{"compound": "a 6-layer stack of MoS2 in AbA BcB AbA BcB CaC AbA stacking", "system": "sites lettered from the bottom, anions in capitals", "method": "DFT-LDA", "remark": "not checked against measurements", "difference in mean electrostatic potential at the atomic sites (layer 2 minus layer 1, counted from the bottom) [mV]": -66.7, "difference in mean electrostatic potential at the atomic sites (layer 3 minus layer 2, counted from the bottom) [mV]": 78.4, "difference in mean electrostatic potential at the atomic sites (layer 4 minus layer 3, counted from the bottom) [mV]": -80.8, "difference in mean electrostatic potential at the atomic sites (layer 5 minus layer 4, counted from the bottom) [mV]": -82.4, "difference in mean electrostatic potential at the atomic sites (layer 6 minus layer 5, counted from the bottom) [mV]": -96.8}
{"compound": "GaS multilayer (N = 4) with stacking sequence (AbbA)(BaaB)(AbbA)(BaaB)", "system": "sites lettered from the bottom, anions in capitals", "method": "rev-vdW-DF2 with spin-orbit coupling", "remark": "not checked against measurements", "difference in mean electrostatic potential at the atomic sites (layer 2 minus layer 1, counted from the bottom) [mV]": 7.9, "difference in mean electrostatic potential at the atomic sites (layer 3 minus layer 2, counted from the bottom) [mV]": 0.0, "difference in mean electrostatic potential at the atomic sites (layer 4 minus layer 3, counted from the bottom) [mV]": -7.9}